Formula, System, Method, Closest Na-Mo separation at the solute atom [Å], Bader charge of the Na solute [e], Voronoi volume of the Na solute [Å^3]
Na solute at the Σ9(114)[11̄0] STGB in bcc Mo, "most stable solute configuration, Γ = 1/0.84 atoms/nm²", r²SCAN, 2.79, 0.75, 20.3